Computed values

•Si≡O3 defect near the SiO2/Si(110) interface, 4.3 Å into the amorphous SiO2 from interface 2, total charge 0, reaction: Si-H + HF → Si-F + H2
functional: HISS
remark: one path at one site in one model; not checked against measurements
saddle-point energy measured from the neutral passivated site and a gas-phase HF molecule at infinite separation: 1.59 eV
EFS relative to isolated neutral passivated site + HF(g): -1.19 eV
energy of the separated products relative to the separated reactants: -1.32 eV